First-principles data

## substitutional O at the Ti site 0.6 Å below the Si/Ti-terminated C54-TiSi₂(131) surface, shortest axis a, longest axis c, oxygen relaxes out of the lattice site
r2SCAN+rVV10 on rescaled rev-vdW-DF2 geometries results
remark: the same calculation in rev-vdW-DF2 missed its lab check on pure metals; metastable, as the impurity lies lower away from the site
formation energy of substitutional O on the Ti site relative to H₂O(g) − H₂(g) and Ti(s): 1.45 eV
energy of the impurity at this site relative to the same kind of site 4.6 Å deep (negative means more stable here): -2.08 eV

## N_Mo in MoSi₂(112) (tetragonal, Si-terminated, site depth 5.0 Å), optimized geometry has N off its nominal site
RPBE on rescaled rev-vdW-DF2 geometries results
remark: the same calculation in rev-vdW-DF2 missed its lab check on pure metals
formation energy of substitutional N at the Mo site relative to NH₃(g) − 3/2 H₂(g) and Mo(s): 5.32 eV

## one fluorine atom incorporated on the silicon sublattice of NiSi at 0.3 Å below the Ni/Si-terminated (111) face, b < a < c setting, F relaxes off-site
BEEF-vdW on rescaled rev-vdW-DF2 geometries results
remark: the same calculation in rev-vdW-DF2 missed its lab check on pure metals; metastable, as the impurity lies lower away from the site
energy to replace one silicon atom with fluorine, referred to gaseous HF less half a molecule of H₂ and to solid silicon: 0.71 eV
energy of the impurity at this site relative to the same kind of site 4.9 Å deep (negative means more stable here): -1.89 eV

## substitutional silicon impurity on a host site 0.7 Å below the stepped (211) face of rhodium
RPBE on rescaled rev-vdW-DF2 geometries results
remark: the same calculation in rev-vdW-DF2 missed its lab check on pure metals
E_f(Si_Rh) with respect to solid Si and Rh: -2.01 eV
energy of the impurity at this site relative to the same kind of site 4.5 Å deep (negative means more stable here): -0.88 eV

## substitutional Hf atom in the topmost atomic layer of the stepped Mo(321) surface
r2SCAN+rVV10 on rescaled rev-vdW-DF2 geometries results
remark: the same calculation in rev-vdW-DF2 missed its lab check on pure metals
E_f(Hf_Mo) with respect to solid Hf and Mo: -0.97 eV
energy of the impurity at this site relative to the same kind of site 4.0 Å deep (negative means more stable here): -0.51 eV

## substitutional Cu at a site 4.6 Å below the Ru(101̄0) surface
rev-vdW-DF2 results
remark: this method missed its lab check on pure metals
E_f(Cu_Ru) with respect to solid Cu and Ru: 0.85 eV

## substitutional As at a site 1.8 Å below the Cu(100) surface
rev-vdW-DF2 results
remark: this method missed its lab check on pure metals
formation energy of substitutional As at the Cu site relative to AsH₃(g) − 3/2 H₂(g) and Cu(s): -0.41 eV
energy of the impurity at this site relative to the same kind of site 5.4 Å deep (negative means more stable here): 0.20 eV